Within DFT-HSE06, orthorhombic CaAl₂F₈ in C222 is found to have a net moment of 0.0 μB per atom. KBi in P21/c was studied in DFT-r2SCAN, where its net moment equals 0.0 μB per atom. orthorhombic RbSm₂CuSe₄ in Cmcm was studied in DFT-r2SCAN (remark: 4f moments left out), where its net moment equals 0.0 μB per atom. Within r2SCAN+U, rhombohedral Ba₃Fe₄CrO₁₂ in R3 is found to have a net moment of 0.0 μB per atom. monoclinic Ag₂CoF₅ in C2/c was studied in DFT-r2SCAN, where its net moment equals 0.0 μB per atom. rhombohedral Ba₃Tm₂O₆ in R3 was studied in DFT-r2SCAN (remark: 4f moments left out), where its net moment equals 0.0 μB per atom. tetragonal ZrW₂O₆ in P4₂/mnm was studied in DFT-r2SCAN, where its net moment equals 0.0 μB per atom. rhombohedral HoScS₃ in R32 was studied in DFT-r2SCAN (remark: 4f moments left out), where its net moment equals 0.0 μB per atom. orthorhombic CsYbCl₃ in Imma was studied in DFT-PBE, where its net moment equals 0.0 μB per atom. orthorhombic Na₂WO₄ (sodium wolframate) in Fddd was studied in DFT-PBE, where its net moment equals 0.0 μB per atom. trigonal LaGeI in P3̄m1 was studied in r2SCAN+rVV10, where its net moment equals 0.0 μB per atom. Within DFT-PBE, ZrTaN2 in P63/mmc is found to have a net moment of 0.0 μB per atom. monoclinic WOCl₃ (tungsten(V) oxytrichloride) in C2/m was studied in DFT-PBE, where its net moment equals 0.0 μB per atom. Within r2SCAN+U+rVV10, orthorhombic CoBrCl in Pna2₁ is found to have a net moment of 0.0 μB per atom. When RbNiF3 (6H, P63/mmc) is measured, the saturation moment per atom is 0.152 μB. cubic rubidium nickel trifluoride was studied in DFT-PBE, where its net moment equals 0.0 μB per atom. Within r2SCAN+rVV10, orthorhombic Ca₃SnH₂ in Cmcm is found to have a net moment of 0.0 μB per atom. hexagonal TiMo₄B₁₅ in P6̄2m was studied in DFT-PBE, where its net moment equals 0.0 μB per atom. Within r2SCAN+U, monoclinic CrVO₄ (chromium(III) vanadate) in C2/m is found to have a net moment of 0.0 μB per atom. NaRa2IO6 in Fm-3m was studied in DFT-HSE06, where its net moment equals 0.0 μB per atom. Within DFT-PBE, orthorhombic FeB₄ (iron tetraboride) in Pnnm is found to have a net moment of 0.0 μB per atom. Within DFT-r2SCAN, rhombohedral PbBe₂TiO₅ in R3m is found to have a net moment of 0.0 μB per atom. Ti4VN5 in I4/mmm was studied in DFT-r2SCAN, where its net moment equals 0.0 μB per atom. triclinic VO(OH) (vanadium(III) oxide hydroxide) in P1̄ was studied in r2SCAN+U+rVV10, where its net moment equals 0.0 μB per atom. rhombohedral TlNdS₂ in R3̄m was studied in DFT-r2SCAN (remark: 4f moments left out), where its net moment equals 0.0 μB per atom. orthorhombic V₂NiB₂ in Immm was studied in DFT-r2SCAN, where its net moment equals 0.0 μB per atom. trigonal WReOs₂B₂ in P3m1 was studied in DFT-r2SCAN, where its net moment equals 0.0 μB per atom. RbRh2Te2 in I4/mmm was studied in r2SCAN+rVV10 (remark: the magnetic order is undecided), where its net moment equals 0.2 μB per atom. Within DFT-r2SCAN, orthorhombic SmReB₂ in Pnma (remark: 4f moments left out) is found to have a net moment of 0.0 μB per atom. Within DFT-HSE06, orthorhombic MnCN₂ (manganese(II) carbodiimide) in Fdd2 is found to have a net moment of 0.0 μB per atom. Li6Sn in R-3m was studied in DFT-PBE, where its net moment equals 0.0 μB per atom. Within DFT-r2SCAN, tetragonal LaPdSb₂ in P4/nmm is found to have a net moment of 0.0 μB per atom. tetragonal CsAgTe₂ in P4/nmm was studied in r2SCAN+rVV10, where its net moment equals 0.0 μB per atom.